First-principles data

1. NiPd₃Sb₆Sn₂ in R-3, No. 148: vdW-DF-C09 calculated band gap 0.00 eV